Simulation summary

formula & space group & functional & calculated smallest direct gap [eV] \\
\hline
MgS2Se2Zn3 & Cmm2 & SOGGA11-X & 4.872 \\
C6H11Cl3O2 & P21/c & HSE06+D3 & 7.454 \\